First-principles data

An ordered monolayer of the phosphonic acid C7H9O3P (R-PO(OH)2 → RPO3H* + ½ H2, R = benzyl) on bare Ta(110) (3.72 molecules per nm², 2 per cell) was studied in optB88-vdW on rev-vdW-DF2 geometries (remark: not checked against measurements), where its reaction energy per molecule (from the uncoated surface and the gas, negative if favourable) equals -3.80 eV.